Within HSE12s+SOC, Al₂As₃B₄N₃ (Amm2) is found to have a calculated bandgap of 0.95 eV.

Cu2CdSiSe2Te2 (C2) was studied in LAK, where its electron effective mass equals 0.13 mₑ.

Within BEEF-vdW, Al₃CuIrPt (Pmm2) is found to have a V/N of 16.9 Å³ per atom.

Mn2GaAl (P4/mmm) was studied in PBEsol, where its K_0 equals 168 GPa.

Within TASK, C17H13F3O5S (P-1) is found to have a reciprocal of the direction-averaged inverse hole effective mass of 2.584 mₑ.

Within r2SCAN, BaHLaS₂ (P4/nmm) is found to have a ΔH_f of -1.89 eV/atom.

Within HSE06, BaBi₄CaMn₄ (Pm) (remark: not the ground state) is found to have a total magnetic moment per atom of 1.68 μB/atom.

Within PBEsol, GeSi₅ (P3̄m1) (under uniaxial strain of +2% in the [0001] direction, other dimensions fixed) (remark: doubtful: the gap is so narrow that the bands may be inverted) is found to have an electron effective mass of 0.27 mₑ.